DFT results

formula; symmetry; functional; result
Ca2RhPt3Ge4; P-4m2; DFT-r2SCAN; "Ge 4p orbital occupancy per atom 3.0; germanium 4p band centre (filled states only, Fermi level at zero) -3.96 eV"
Cs2Sr(CO3)2; R-3m; DFT-r2SCAN; "principal EFG component Vzz at the Cs site 10.4 ×10²¹ V/m²; (Vxx − Vyy)/Vzz at the Cs site 0.00; magnitude of the Cs quadrupole coupling constant 0.863 MHz; maximum cesium nuclear quadrupole resonance (NQR) frequency 0.185 MHz; principal EFG component Vzz at the Sr site 3.98 ×10²¹ V/m²; (Vxx − Vyy)/Vzz at the Sr site 0.00"